## diamond (C), interstitial B atom, neutral charge state with 1 unpaired electron
r²SCAN + T-matrix results
remark: not checked against measurements; leaves out scattering by the defect's spin or reorientation
lowest resonance frequency in phonon scattering from the phase shifts, including broad resonances: 11 THz